Calculated properties

Q: What does r2SCAN molecular dynamics give for the recoil ejection of F from the surface of bare TiN(100) + 1.4 F/nm² (kick along the outward normal to the F atom, which has 1 F-Ti bond to the surface and is outermost, 0.71 nm² cell at 0 K) (remark: not checked against measurements; the fragment may still share charge with the slab where its flight was stopped)?
A: The recoil energy threshold is 6.20 eV and the threshold recoil energy as a multiple of the removal energy without relaxation is 1.01.

Q: What does harmonic transition-state theory on rev-vdW-DF2 give for CH3N(CH3)CH2CHN(CH3)CH3 transfer from adsorbed Co(CH3N(CH3)CH2CHN(CH3)CH3)Cl2 to the Si-terminated CoSi2(111) surface to leave adsorbed CoCl2 (remark: this method missed its lab check on barriers; a bond is so stretched that an adsorbate may be little more than its pieces; the barrier may be far too high, as the path may not begin at the reactant's lowest pose; no saddle was found on the path)?
A: The log10 of the rate constant of the forward reaction in s⁻¹ at 200 °C is 6.4, the log10 of the rate constant of the forward reaction in s⁻¹ at 300 °C is 7.7 and the log10 of the rate constant of the forward reaction in s⁻¹ at 400 °C is 8.7.

Task: estimate the transition-state theory with Eckart tunneling on r2SCAN-D4//ωB97X-D3(BJ) result for the gas-phase ligand exchange MoH2Cp2 + AlH3 → MoH3Cp + AlH2Cp (remark: not checked against measurements; in ωB97M-V at 300 °C it's limited by the products' separation, so only an upper bound; needs a change of spin, so may be far slower).
Answer: triplet-channel log₁₀[k∞(100 °C)/(cm³ molecule⁻¹ s⁻¹)] -36.7, triplet-channel log₁₀[k∞(200 °C)/(cm³ molecule⁻¹ s⁻¹)] -29.9, triplet-channel log₁₀[k∞(300 °C)/(cm³ molecule⁻¹ s⁻¹)] -25.5 and triplet-channel log₁₀[k∞(400 °C)/(cm³ molecule⁻¹ s⁻¹)] -22.4

Q: What does PBEsol ΔSCF on r2SCAN+rVV10 geometries give for a C atom (in C6H15InN; bonded to 2 H, N and C) of reacted (3-dimethylaminopropyl)dimethylindium (split into C6H15InN (on Cu) and CH3 (on Cu)) on clean Cu(111) surface (coverage 1.14 per nm²) (remark: its lab check passed, but had no case like this; other products may be lower)?
A: The C 1s core-level binding energy relative to EF (calibrated against one experimental peak) is 285.66 eV.

Task: estimate the r2SCAN+rVV10 result for the ligand transfer F* + Hhfac → hfac* + HF, which hands hfac to a top Hf atom (originally bonded to 6 F) on amorphous HfF4 (1.39 nm² cell) (remark: this method missed its lab check on barriers; a lower path may exist; one site of one small amorphous model; the product has a lower form; the saddle may be that of another motion).
Answer: overall barrier including desorption (largest rise from any state to a later one) 2.04 eV

Q: What does r2SCAN give for polar orthorhombic (Pca21) Hf0.5Zr0.5O2 with Y on 6.25% of the cation sites and compensating vacancies on 1.56% of the O sites (stress-free, one quasi-random Hf15Zr15Y2O63 cell, uniform polarization reversal with the polar and spacer layers swapping roles) (remark: the same calculation in r2SCAN+rVV10 missed its lab check; real films switch at far lower fields)?
A: The homogeneous-switching coercive field from the path's steepest slope, forward is 10.7 MV/cm and the intrinsic Ec from the steepest slope of the path (backward) is 8.5 MV/cm.

Q: What does r2SCAN-D4//ωB97X-D3(BJ) give for the gas-phase dissociative electron attachment e⁻ + AsH2(iPr) → AsH(iPr) + H⁻ (remark: not checked against measurements)?
A: The 0 K thermochemical limit for the reaction is 2.34 eV.

Q: What does RPBE//r2SCAN+rVV10 give for the reaction Al(C2H5)* + F* + C2H6(g) → Al(C2H5)2* + HF(g) at a top Al atom (originally bonded to 5 F) on α-AlF3(01-12) at its fivefold site (1.92 nm² cell) (remark: not checked against measurements; a state may be metastable)?
A: The ΔE_rxn for the ligand-uptake step is 3.12 eV.

Q: What does PBE0-D3(BJ)//ωB97X-D3(BJ) give for the gas-phase dissociative ionization e⁻ + Zr(MeCp)Me(OMe) → ZrMe(OMe) + MeCp⁺ + 2 e⁻ (remark: not checked against measurements; a ground state's spin is unsure)?
A: The 0 K thermochemical limit for the reaction is 12.42 eV.

Q: What does HSE06 ΔSCF on r2SCAN geometries give for a Ga atom (with a share of the trapped electrons; neighbours O at 1.89, 1.96 and 1.96 Å; nearest metal Ga at 2.51 Å; 1.84 Å from the defect) at an O vacancy (charge 0; the missing O was bonded to 1 In and 2 Ga; nearest metals Ga at 1.6 Å, Ga at 1.8 Å, In at 2.3 Å, Zn at 2.9 Å and Zn at 3.0 Å) in non-crystalline InGaZnO4 (remark: not checked against measurements; a learned potential made the glass)?
A: The Ga 2p chemical shift in binding energy, referenced to the average of all Ga sites in the defect-free film is -0.30 eV.

Task: estimate the r2SCAN+rVV10 result for a shorted capacitor of tetragonal (P4mm) BaTiO3 (001) between RuO2-ended SrRuO3(001) electrodes (21 cation planes thick, ending in BaO, cubic perovskite SrRuO3 strained to fit the film, abrupt single-domain model, at the interface that the polarization points toward) (remark: not checked against measurements).
Answer: distance between the film's outermost cation plane and the first electrode plane 1.97 Å, buckling Δz of the first electrode plane 0.03 Å, area-normalized Bader charge of the adjacent half-electrode -1.89 e/nm², average Bader charge of the film's outermost O atoms -1.19 e and maximum height of the film's O atoms above its outermost cation plane -0.11 Å

Q: What does PBEsol ΔSCF on r2SCAN+rVV10 geometries give for an O atom (in CH2O2; bonded to H and C) of reacted HCOOH (turned into C2H5O2 (with CH3 from the slab, on Si)) on a-SiO2 (4.1 Si-CH3/nm²) (coverage 0.69 per nm²) (remark: its lab check passed, but had no case like this; one small patch, and a learned potential made the glass; other products may be lower)?
A: The O 1s binding energy (referenced to the vacuum level of the adsorbate-free surface, calibrated to one measured line) is 538.15 eV and the O 1s core-level shift with respect to the substrate line is 0.84 eV.

Task: estimate the a mean-field microkinetic model on RPBE//rev-vdW-DF2 (worse than guessing on published processes) result for thermal ALD of NiSi2 on Si-terminated NiSi2(111) from NiCp(NO), then SiHCl3, then H2 (doses: 10 Pa for 2 s then 100 Pa for 10 s then 100 Pa for 10 s, with 5 s purges) (remark: this model missed its lab check; growth from the precursor alone may be false; the model has no sink for the precursor's carbon, so any that stays limits growth; some by-products' volatility is assumed; saturation is unsure, as dense layers rebuild the surface; no growth of NiSi2; that may be false, as this functional puts deposition too far uphill).
Answer: net Ni loading per cycle at T = 100 °C 0.00 atoms/nm² and net Si loading per cycle at T = 100 °C 0.00 atoms/nm²

Task: estimate the PBE0-D3(BJ) on r2SCAN+rVV10 geometries result for the reaction Hf-O + HF → Hf-F + H-O of one molecule with one Hf-O bond in glassy HfO2 (at one 2.01 Å bond picked as typical, with the attacked Hf bonded to 5 O, and the leaving O to 3 Hf at angles of 104° and 137° to the bond) (remark: the same calculation in r2SCAN+rVV10 missed its lab check on reaction energies; a learned potential made the glass; other bonds change too; the search is unsure in glasses with a metal; the molecule splits at another bond first; the attacked bond doesn't fully break).
Answer: net reaction energy E_rxn (reference: molecule in vacuum and empty glass matrix, negative values favorable) -0.08 eV

Q: What does ωB97M-V/C-PCM//B3LYP-D4 give for the aqueous cleavage of the Si-N bond of Si(OH)2-NH in the ring Si(OH)2NH(SiH2NH)2 (a cluster model of silicon nitride) by F⁻ (3 further explicit waters, etchant at 1 mol/L, associative path) (remark: this method missed its lab check)?
A: The reactant-complex free energy at 25 °C, referenced to the free reactants is 18.4 kJ/mol, the Gibbs energy of activation Δ‡G for TS1 measured from the isolated reactants (formation of the Si-F bond, 25 °C) is 46.3 kJ/mol, the Gibbs free energy of the first intermediate (adduct) relative to the separated reactants at 25 °C is 38.8 kJ/mol, the free energy of the hydrogen-transfer transition state TS2 with respect to the isolated reactants at 25 °C is 63.7 kJ/mol, the ΔG(IM2) relative to isolated reactants (adduct, T = 25 °C) is 61.9 kJ/mol and the free energy of the product complex with respect to the isolated reactants at 25 °C is -11.1 kJ/mol.

Q: What does HSE06 give for a near-interface V_O at Si(001)/SiO2, interface model 2 (5.2 Å into the amorphous SiO2 from interface 1, at a site bonded to 2 Si) (remark: one site in one model; this method missed its lab check)?
A: The isotropic Si-29 hyperfine coupling constant of the atom with the largest spin density, charge state +1 is -984.4 MHz.

Task: estimate the scalar-relativistic r2SCAN result for a neutral Be atom interacting with a neutral Ru atom in vacuum (lowest electronic state found, relative to the separate atoms) (remark: not checked against measurements).
Answer: interaction energy ΔE_int at 0.9 Å 46.40 eV, interaction energy ΔE_int at 1 Å 27.92 eV, interaction energy ΔE_int at 1.1 Å 16.68 eV, interaction energy ΔE_int at 1.2 Å 9.776 eV, interaction energy ΔE_int at 1.3 Å 5.555 eV and interaction energy ΔE_int at 1.4 Å 2.408 eV

Task: estimate the rev-vdW-DF2 result for CH3O* → CH3* + O* on Ru(10-15) (remark: this method missed its lab check).
Answer: energy barrier for the surface reaction from the adsorbed initial state 1.40 eV

Q: What does HSE06 give for Fe_Al in wurtzite AlN (in its lowest form at each charge) (remark: not checked against measurements)?
A: The change in defect formation energy at -1.5% volumetric strain under hydrostatic deformation, charge state 0 is 55 meV, the change in defect formation energy at +1.5% volumetric strain under hydrostatic deformation, charge state 0 is -53 meV, the E_form(ε_biax = -2%) − E_form(ε_biax = 0), (001) plane, q = 0 is 102 meV, the E_form(ε_biax = +2%) − E_form(ε_biax = 0), (001) plane, q = 0 is -117 meV, the ΔE^f (q = 0, σ ∥ [100], ε = -1%) is 18 meV and the ΔE^f (q = 0, σ ∥ [100], ε = +1%) is -21 meV.

Q: What does PBEsol ΔSCF on r2SCAN+rVV10 geometries give for an O atom (in C5HF6O2; bonded to C, and to Zr of the surface; one of 2 alike) of reacted hexafluoroacetylacetone (enol) (split into C5HF6O2 (on Zr) and H (on O)) on hydroxyl-covered monoclinic ZrO2(-111) with a bridging OH density of 4.5 × 10¹⁴ cm⁻² (coverage 0.75 per nm²) (remark: its lab check passed, but had no case like this; other products may be lower; less sure, as electrons probably drifted into a level that the hole pulls down)?
A: The O 1s binding energy (referenced to the vacuum level of the adsorbate-free surface, calibrated to one measured line) is 536.97 eV and the O 1s core-level shift with respect to the substrate line is 2.14 eV.

Q: What does PBEsol give for Cu substituting for Al at the asymmetric 31° grain boundary (-5 -3 4)/(-3 2 1) in θ-CuAl2 (lowest arrangement found, 3.63 antisite atoms per nm²) (remark: not checked against measurements)?
A: The ⟨E_seg⟩ per antisite atom (bulk CuAl2 substitutional reference, negative if bound) is -0.61 eV.

Q: What does a collision-limit estimate on ωB97M(2)//PBE0-D3(BJ) give for the gas-phase reaction AlMe2(OSiH3) → AlMe2 + OSiH3 (remark: not checked against measurements)?
A: The log10 of the upper-bound first-order rate constant (s⁻¹) in the high-pressure limit at 200 °C is -46.5, the log10 of the upper-bound first-order rate constant (s⁻¹) in the high-pressure limit at 300 °C is -35.3 and the log10 of the upper-bound first-order rate constant (s⁻¹) in the high-pressure limit at 400 °C is -27.4.

Q: What does r2SCAN + T-matrix and Boltzmann transport give for P_i in B1 MgO (charge +3, no free-carrier scattering, 1e20 defects/cm³) (remark: this method missed its lab check on dopants that give free carriers; the defect's scattering is probably a little low)?
A: The lattice thermal conductivity (LTC) at T = 200 K is 41.3 W/(m K), the lattice thermal conductivity (LTC) at T = 400 K is 24.6 W/(m K) and the lattice thermal conductivity (LTC) at T = 600 K is 17.6 W/(m K).

Q: What does RPBE give for a single aluminum adatom at an A-type step, with its square microfacet, on Pt(111) (remark: the same calculation in r2SCAN+rVV10 missed its lab check on barriers)?
A: The migration barrier on the upper terrace, by hopping is 0.225 eV, the energy barrier for hops parallel to the step, at its lower edge is 0.756 eV, the energy barrier for an adatom at the upper step edge to hop down to the lower terrace is 0.450 eV, the ESB for a descending hop (descent transition state relative to terrace transition state) is 0.146 eV, the activation energy for step descent via the exchange mechanism, starting at the upper edge is 0.166 eV and the Ehrlich–Schwoebel barrier for exchange (step-descent saddle energy minus terrace saddle energy) is -0.139 eV.